Q: What does PBEsol give for Ta7Ir (Pm-3)?
A: The Poisson's ratio (Hill average) is 0.323, the longitudinal speed of sound in a polycrystal is 4.542 km/s, the transverse speed of sound in a polycrystal is 2.323 km/s and the elastic Debye temperature is 299.3 K.